DFT results

When F on O's site next to La on Hf's site in HfZrO4 (space group Pc) (polar orthorhombic phase, Hf and Zr in alternate (001) planes, charge +1, spin 1/2, on the O site with 1 Hf and 2 Zr at a mean 2.11 Å, about C1 symmetry, nucleus: Hf with 7 O at 2.02 to 2.27 Å, 2.1 Å from the atom with the most spin) is calculated with r2SCAN on HSE06 geometries (remark: a lower, rearranged state exists; the isotropic part lacks core polarization), the ¹⁷⁷Hf isotropic hyperfine parameter a_iso is -22.2 MHz and the axial part (A∥ − A_iso)/2 of the ¹⁷⁷Hf hyperfine tensor is -0.79 MHz. We ran PBEsol on HSE06 geometries on zirconium incorporated on the hafnium sublattice paired with yttrium incorporated on the hafnium sublattice in monoclinic HfO2 (charge 0, spin 1/2, about C1 symmetry, nucleus: Hf with 7 O at 2.05 to 2.18 Å, 2.16 Å from the atom with the most spin) (remark: the isotropic part lacks core polarization) and found that its ¹⁷⁷Hf isotropic hyperfine parameter a_iso is -11.9 MHz and its axial part (A∥ − A_iso)/2 of the ¹⁷⁷Hf hyperfine tensor is -0.29 MHz.